First-principles data

When Ba5Mg4Ag (P4/mmm, #123) is calculated with DFT (r2SCAN), the heat of formation is -0.08 eV atom⁻¹.